Computed values

monoclinic Al2Mo3TaTi2 (C2) | GGA-PBEsol (remark: doubtful) | λ: 1.144 | conduction-electron mean free path at 300 K: 1.227 nm